{"formula": "diamond cubic Si", "sg": "Fd-3m", "case": "B on Si's site next to interstitial Co, charge 0, spin 1, about C3v symmetry, nucleus: Si with 4 Si at 2.35 to 2.36 Å, 4.54 Å from the atom with the most spin, mean of 3 alike", "xc": "r2SCAN on HSE06 geometries", "atomic spin population (Voronoi partitioning) [electrons]": 0.008}
{"formula": "4H-SiC", "case": "O incorporated on the C sublattice next to H at an interstitial site (O_C–H_i), 4H polytype, charge 0, spin 1/2, on the quasi-cubic site of C, about C1 symmetry, nucleus: Si with 1 H at 1.55 Å and 3 C at 1.86 to 1.90 Å, 3.29 Å from the atom with the most spin", "xc": "DFT-HSE06", "remark": "this charge is never the stable one", "atomic spin population (Voronoi partitioning) [electrons]": 0.114, "site-projected net spin of s character (PAW sphere) [electrons]": 0.027, "N_p↑ − N_p↓ in the atom's PAW sphere [electrons]": 0.070, "d contribution to the site's PAW-sphere spin magnetisation [electrons]": -0.001}
{"formula": "m-HfO2", "case": "Fe incorporated on the Hf sublattice (Fe_Hf), charge +2, spin 3, about C1 symmetry, nucleus: Fe with 6 O at 1.80 to 2.21 Å, part of the defect and with the most spin", "xc": "r2SCAN on HSE06 geometries", "remark": "a lower, rearranged state exists", "atomic spin population (Voronoi partitioning) [electrons]": 3.436}
{"formula": "alpha-quartz SiO2", "case": "N incorporated on the O sublattice next to N incorporated on the O sublattice (N_O–N_O), charge +1, spin 1/2, about C1 symmetry, nucleus: Si with 3 O at 1.59 to 1.62 Å and 1 N at 1.85 Å, 2.79 Å from the atom with the most spin", "xc": "DD-PBE0 on HSE06 geometries", "atomic spin population (Voronoi partitioning) [electrons]": 0.002}